PBEsol gives a (010)-oriented monoclinic Li3Tl2Br5 surface [#12] (film thickness 8.3 Å) an ionization potential (IP) of 6.2 eV.

r2SCAN+rVV10 predicts that rhombohedral Sn3Ge3Si8 [#160] has a theoretical energy separation between the highest filled and lowest empty states of 0.149 eV.